First-principles data

| formula | case | method | remark | result |
|---|---|---|---|---|
| silicon | nearest-neighbor Oᵢ–V_Si pair, net spin 0 μB at charge 0 and 1 μB at charge -1 | HSE06 | such barriers missed their lab check, and real ones can be far lower | Marcus-theory energy barrier to electron capture, initial charge 0 0.02 eV; Marcus barrier height for hole trapping at the defect with charge -1 0.78 eV |
| monoclinic hafnium oxide | point defect Ruᵢ, net spin 0 μB at charge 0 and 1 μB at charge -1, in a metastable form at charge 0 | HISS | a lower electronic state was found; one charge is never the lowest (negative U); the host also self-traps holes; such barriers missed their lab check, and real ones can be far lower | Marcus barrier height for hole trapping at the defect with charge -1 1.96 eV |